Computed values

CuSeO4 (P4/n, tetragonal) by DFT-r2SCAN -> net moment 0.00 μB per atom
H6P3O5Cl3 (P1, triclinic) by r2SCAN+D3 -> energy of formation -1.11 eV per atom
CsCdI3 (P-1, triclinic) by r2SCAN+rVV10 -> density 5.01 g/cm³, cohesive energy 2.44 eV/atom
Mo2BP (Amm2, orthorhombic) by DFT-r2SCAN -> net moment 0.00 μB per atom
FeCo3H (Pm-3m, cubic) by DFT-PBE -> volume 9.2 Å³ per atom
NaHSO4·H2O (Cc, monoclinic) by DD-r2SCANH -> excess of the least direct gap over the band gap by DD-r2SCANH 0.00 eV
Th2Au (I4/mcm, tetragonal) by DFT-r2SCAN -> shear modulus 25 GPa, Young's modulus 67 GPa
RbKMnCl5 (Pmmm), double counting: following, kelvin: 600 by PBEsol+DMFT at 600 K -> magnetic ions' share of the states at the poorer edge of that gap 45 %
Sm4Pt7Al6 (Im-3m, cubic) by DFT-PBE -> density 11.01 g/cm³, states at Fermi level 0.50 per eV per atom
Cr3O8 (P-1, triclinic) by DFT-HSE06 -> largest atomic moment 1.62 μB, magnetisation 0.00 T
PuPdSn (P-62m, hexagonal) by DFT-PBE -> largest atomic moment 5.06 μB, magnetisation 0.00 T, size of the spin polarisation at Fermi level 0.0 %, lead of parallel spins over the best other order -2 meV per magnetic atom
MoP3S2 (P-3m1, trigonal) by r2SCAN+rVV10 (remark: without LO-TO splitting) -> top optical phonon 559 cm⁻¹
Sr2Mn3Sb2O2 (I4/mmm, tetragonal) by DFT-r2SCAN -> density 5.70 g/cm³, energy above competing phases -22 meV/atom, cohesive energy 4.18 eV/atom, states at Fermi level 0.23 per eV per atom
KFe2(PO4)2 (P21/c, monoclinic) by r2SCAN+U (remark: the magnetic order is undecided) -> largest atomic moment 4.05 μB, magnetisation 0.00 T, lead of parallel spins over the best other order -15 meV per magnetic atom
BiBr2Cl (Imma) by DFT-PBE -> computed band gap 2.84 eV
KIO4 (I41/a) by DFT-HSE06 -> energy of formation -0.62 eV per atom [experiment: formation enthalpy -467.2 kJ/mol, or -0.807 eV/atom (298 K)]
NaLi5B2N4 (Cmmm, orthorhombic) by DFT-r2SCAN -> volume 10.0 Å³ per atom
Ta5Al3C (P63/mcm, hexagonal) by DFT-r2SCAN -> density 11.95 g/cm³, energy above competing phases 42 meV/atom, cohesive energy 6.87 eV/atom, states at Fermi level 0.30 per eV per atom
K2Ti2O5 (C2/m, monoclinic) by an optimally tuned hybrid (PBE-based) -> computed excess of the least direct gap over the band gap, by the optimally tuned hybrid 0.02 eV, tuned share of exact exchange at short range 24.8 %, spread of the Wannier function that it's tuned on 1.12 Å²
HgTlSi5As3 (R3m) by r2SCAN+rVV10 -> density 5.12 g/cm³, energy above competing phases 111 meV/atom, states at Fermi level 0.00 per eV per atom
Na2HgHfF8 (I-4, tetragonal) by DFT-r2SCAN -> energy of formation -3.13 eV per atom
GdZnBr5 (I-4, tetragonal) by DFT-r2SCAN -> volume 31.9 Å³ per atom
Ca2NiIrI (P-6m2, hexagonal) by DFT-r2SCAN -> volume 25.0 Å³ per atom
α-BaCu2S2 by DFT-r2SCAN -> density 5.67 g/cm³, energy above competing phases 3 meV/atom, cohesive energy 4.27 eV/atom
K2Sr2CuO2F4 (I4/mmm, tetragonal) by DFT-r2SCAN -> computed band gap 0.66 eV
Mg2SCl2 (P-3m1, trigonal) by r2SCAN+rVV10 -> net moment 0.00 μB per atom
Lu2CdO4 (Fd-3m) by DFT-HSE06 -> computed band gap 3.83 eV
SmScF6 (Imma, orthorhombic) by DFT-PBE -> energy of formation -3.97 eV per atom
Ti3TaP4 (P3m1) by DFT-r2SCAN -> energy of formation -1.19 eV per atom
Ir3Sn (I4/mmm, tetragonal) by DFT-r2SCAN -> density 18.70 g/cm³, energy above competing phases 135 meV/atom, cohesive energy 6.15 eV/atom, states at Fermi level 0.44 per eV per atom
Rb4Pb2Zr3O7 (P-1, triclinic) by DFT-r2SCAN -> energy of formation -2.47 eV per atom
LaThTe2Cl3 (Cmcm, orthorhombic) by r2SCAN+rVV10 -> volume 28.4 Å³ per atom